Simulation summary

Ba8Al3 (P-1); r2SCAN; volume magnetization μ0M 0.024 T; degree of spin polarisation at the Fermi energy 94 %
Cl6CrLi3 (R-3); r2SCAN+U; heat of formation -1.76 eV/atom
pyrochlore-type Am2O7Zr2; r2SCAN; average Am Bader charge 2.11 e; average Zr Bader charge 2.68 e; average O Bader charge -1.37 e
AuMg4Pd7 (P-1); r2SCAN; Fermi-level DOS including spin-orbit effects 0.36 per eV per atom
La4O12Ti3 (P-1); r2SCAN; effective hole mass along a direction 5 degrees from the crystallographic b axis 2.3 m_e; hole effective mass mh* at 4° from the (100) normal 4.6 m_e; hole effective mass along c 7.5 m_e
IrTa3V8 (R3m); r2SCAN; real part of the dielectric constant at a wavelength of 633 nm 0.54; ε2 at 633 nm 36
BiO8S2Tl (R-3); r2SCAN shifted to the HSE06 gap+SOC; photon energy hν at the 1 per micron onset of direct absorption 4.39 eV; calculated onset–gap separation (E_onset − E_gap) 0.00 eV; photon energy hν at the 10 per micron onset of direct absorption 4.52 eV; α_dir(589 nm) 0.00 per μm; theoretical maximum power conversion efficiency of a 0.5 μm thick solar cell from direct absorption 0.0 %
Zn2Cr2O7 (C2/c); r2SCAN+U; plasma frequency 0.36 eV; Fermi velocity vF (rms) 1.38 ×10⁵ m/s; ρ·λ 562 ×10⁻¹⁶ Ω m²; ħω_p,min 0.24 eV; maximum plasma frequency 0.51 eV; ρ0λ along the best axis 284 ×10⁻¹⁶ Ω m²
CsLiS3Zr (Cmcm); r2SCAN; average volume per atom 24.6 Å³ per atom
AlCl6In2K (P-3m1); r2SCAN+rVV10; principal EFG component Vzz at the Cl site 7.84 ×10²¹ V/m²; asymmetry parameter of the electric field gradient at Cl 0.46; unsigned quadrupole coupling constant (QCC) of Cl 15.5 MHz; highest Cl NQR frequency 8.01 MHz
AgNi5Zn6 (Cmmm); r2SCAN; principal EFG component Vzz at the Ag site 6.05 ×10²¹ V/m²; asymmetry parameter of the electric field gradient at Ag 0.03
VPdAu (C2/c); r2SCAN; principal EFG component Vzz at the V site -2.42 ×10²¹ V/m²; asymmetry parameter of the electric field gradient at V 0.83; unsigned quadrupole coupling constant (QCC) of V 3.04 MHz; highest V NQR frequency 0.604 MHz; principal EFG component Vzz at the Pd site -3.27 ×10²¹ V/m²; asymmetry parameter of the electric field gradient at Pd 0.79